Simulation summary

With r²SCAN with HSE06's shift, we obtain for amorphous As7Se73S20 (remark: a learned potential made the glass) a refractive index n at λ = 1550 nm of 2.529.